First-principles data

| Formula | Space group | System | Functional | Remark | Result |
|---|---|---|---|---|---|
| MgCu2-type Pd2Ba | - | - | PBE+rVV10L | doubtful | average DOS within approximately ±0.2 eV of the Fermi level 0.224 states/eV per atom |
| cubic TiN | Fm-3m, No. 225 | on the lattice of InN | SCAN | - | average DOS within approximately ±0.2 eV of the Fermi level 0.634 states/eV per atom; average Fermi velocity 5.149 10⁵ m/s |
| antiperovskite Sc3BPb | - | +4.5% shear strain between [110] and [001] | DFT (LDA) | - | average DOS within approximately ±0.2 eV of the Fermi level 0.283 states/eV per atom; energy relative to the unstrained structure 7.889 meV/atom; shear stress 2.931 GPa |
| tetragonal TaSbSe5 | I4mm, No. 107 | - | optB88-vdW | - | average DOS within approximately ±0.2 eV of the Fermi level 0.438 states/eV per atom |